Calculated properties

* (11-20) RhCo surface (P-6m2), film thickness 5.3 Å: DFT (PBE) computed electronic band gap 0.00 eV
* Cu3TaSeS3 (R3m): DFT (PBEsol) computed electronic band gap 1.77 eV
* GaAlN2 (R-3m): hybrid DFT (HSE06) computed electronic band gap 3.50 eV
* wurtzite AlSb (P63mc), (11-20) surface, 13.0 Å film: PBEsol+D3(BJ) computed electronic band gap 1.03 eV; vs experimental value: bulk AlSb (F-43m): band gap = 1.6 eV (300 K)
* (10-11) iron sesquioxide surface (R-3c), film thickness 5.8 Å: DFT (PBEsol) computed electronic band gap 0.00 eV; vs experimental value: bulk Fe2O3 (α, R-3c): band gap = 2.2 eV (pure)
* Sr2ScVO6 (I4/m): hybrid DFT (HSE06) computed electronic band gap 2.71 eV
* TiMoCo2Si2 (Pmn21): DFT (PBE) computed electronic band gap 0.00 eV
* (11-20) Mg4GaBi surface (R-3m), film thickness 4.7 Å: DFT (PBEsol) computed electronic band gap 0.17 eV
* rock-salt yttrium mononitride (Fm-3m): revPBE computed electronic band gap 0.24 eV; vs experimental value: band gap = 1.5 eV
* tantalum(V) oxide (Pmmn): HSE06@PBE computed electronic band gap 4.00 eV; vs experimental value: Ta2O5 (phase not stated): band gap = 4.0 eV
* thallous oxide (R-3m), ultrathin sheet, 1L nanosheet: PBE+D3 computed electronic band gap 0.97 eV
* (110) CsTlClI surface (P4mm), film thickness 14.1 Å: HSE06@PBE computed electronic band gap 3.71 eV